Calculated properties

* Ca5 Ge3(102) (I4/mcm): DFT (r2SCAN) work function 3.02 eV
* Na1 Ni2 S2(0001) (P3̄m1), slab: large: the study of adsorption in BEEF-vdW (on RPBE's structures) spread of the adsorption energy of Cl over BEEF-vdW's ensemble 0.16 eV
* Ni5 Sc1(202̄1) (P6/mmm): DFT (r2SCAN) work function 4.21 eV
* Ag2MgGeO4 (Pc): hybrid DFT (HSE06) computed least direct gap 2.29 eV, computed band gap with spin-orbit coupling 2.11 eV, density 5.59 g/cm³, energy above competing phases 15 meV/atom
* As1 Hg1 Li1 O4(110) (Cmcm): DFT (r2SCAN) surface energy 0.28 J/m2
* Ba2YNiPO3 (P4/nmm): DFT (r2SCAN) volume 18.6 Å³/atom
* Re1 Ru1 Ti2 (Fm3̄m): DFT (r2SCAN) density 10.82 g/cm³, energy above competing phases 42 meV/atom, cohesive energy 6.42 eV/atom, states at Fermi level 0.80 per eV per atom
* Mg5 O6 Zn1(101̄) (C2/m): DFT (r2SCAN) ionization potential 5.04 eV